ZnGaAlSe4 (I-4) was studied in r2SCAN, where its shear modulus equals 27 GPa and its Young's modulus equals 68 GPa.